With LDA (VWN), we obtain for titanium monophosphide (TiP) (No. 225) (started as rocksalt) a N(E) within ~0.4 eV of EF of 0.630 states/eV per atom. With GGA-PBEsol, we obtain for InScMn₂O₆ (No. 164) a N(E) within ~0.2 eV of EF of 0.141 states/eV per atom, a spin polarization near the Fermi level of -31.49 % and a highest spin magnetic moment among all atomic sites of 3.371 Bohr magnetons. Calculations on PtNi₃Pb₄ (No. 160) with GGA-PBE yield a theoretical density of 12.52 g/cc, a mean nearest-neighbor separation of 2.752 Å, an a of 8.433 Å, a c lattice constant of 7.754 Å and a ⟨dNN⟩ (Pb site, 13-fold coordination) of 3.203 Å. With MACE-MPA-0 (machine-learned potential), we obtain for MgAs₂O₆ (No. 136) a formation enthalpy of -1.65 eV/atom. Calculations on TiNb₃N₂ (No. 44) with PET-OMat-S (machine-learned potential) yield a cell volume per atom of 13.7 Å3/atom. With SevenNet-0 (machine-learned potential), we obtain for Mn₂FePt (No. 123) a formation enthalpy of -0.14 eV/atom. With vdW-DF-C09, we obtain for HfMoTiN₃ (No. 44) a N(E) within ~0.2 eV of EF of 0.404 states/eV per atom. With EAM (force field), we obtain for Fe₆PtPd (No. 123) a bulk modulus B of 148 GPa. With HSE06 hybrid DFT, we obtain for ReMoO₆ (No. 90) a calculated band gap Eg of 0.00 eV. Calculations on NdCr₄C₄ (No. 137) with GGA-PBE yield a cell volume per atom of 10.1 Å3/atom. Calculations on ordered PbHf₀.₅Ti₀.₅O₃ (No. 99) with GGA-PBE yield a harmonic average of the effective mass of holes over crystal directions of 0.520 m_e. Calculations on Si3CGe2 (P3m1) with GGA-PBEsol yield a cell volume per atom of 17.5 Å3/atom. Calculations on ordered W₀.₅Mo₀.₅Se₀.₂₅Te₁.₇₅ (No. 6) with PBE+D3(BJ) yield a cell volume per atom of 24.0 Å3/atom. Calculations on Sr2ZrHfO6 (Amm2) (at 6 GPa) with GGA-PBEsol yield an effective mass of electrons of 0.53 m_e. With PBEsol+SOC, we obtain for an isolated sheet of ordered W₀.₅Mo₀.₅SSe (+3.2% uniaxial strain along a shortest lattice vector) a CBM depth below vacuum of 4.18 eV. With GGA-PBEsol, we obtain for GeSb2Se4 (I-4m2) a cell volume per atom of 25.4 Å3/atom. Calculations on FePt₃Ni₂ (No. 47) (+0.5% biaxial strain in the (001) plane) with PET-OMat-S (machine-learned potential) yield a total energy per atom referenced to zero strain of 0.758 meV/atom and a mean in-plane stress (negative in compression) of 1.784 GPa. With MS2, we obtain for an isolated sheet of ordered MoSe₁.₇₅S₀.₂₅ (+1% biaxial strain in its plane) (remark: doubtful) a CBM depth below vacuum of 4.01 eV. Calculations on ordered AlP₀.₅Sb₀.₅ (No. 160) with GGA-PBEsol yield a cell volume per atom of 24.5 Å3/atom. Calculations on In₂GaAs₃ (No. 44) with GGA-PBEsol yield a Debye temperature ΘD from the average sound velocity of 263.1 K. With GGA-PBE, we obtain for CaCoP (No. 109) an a of 4.002 Å and a c lattice constant of 39.14 Å. Calculations on tantalum tetratelluride (TaTe₄) (No. 124) (-3.6% biaxial strain in the (001) plane) with PET-MAD-S 1.6 (machine-learned potential) yield a total energy per atom referenced to zero strain of 21.98 meV/atom and a mean in-plane stress (negative in compression) of -3.583 GPa. With SevenNet-l3i5 (machine-learned potential), we obtain for Mn₂Fe₂Co (No. 8) (+2.4% biaxial strain in the (001) plane) a cell volume per atom of 11.0 Å3/atom. Calculations on Ta₃VO₁₀ (No. 6) (at 2.5 GPa) with PET-OMAD-S (machine-learned potential) yield a cell volume per atom of 13.1 Å3/atom.